First-principles data

When TiAl (No. 187) (-3% biaxial strain in the (0001) plane, other dimensions held) is calculated with DFT (PBEsol) (remark: without LO-TO splitting), the highest optical phonon frequency at Γ is 363 1/cm.

When Na4PNCl2 (No. 156) is calculated with DFT (PBE), the density of states within about 0.2 eV of the Fermi energy is 0.173 states/eV per atom.

When half-Heusler NbFeSb is calculated with MS2, the V/N is 17.0 Å³ per atom.

When In3P2Sb (I-4m2) (at 3 GPa) is calculated with DFT (PBEsol), the lattice constant a is 4.246 angstrom, the unit cell dimension c is 17.93 angstrom, the volumetric mass density is 5.426 g/cm³, the average nearest-neighbor distance is 2.567 angstrom, the distance from phosphorus to the closest atom in its first coordination shell is 2.535 angstrom and the maximum distance from P to its first-shell neighbors is 2.537 angstrom.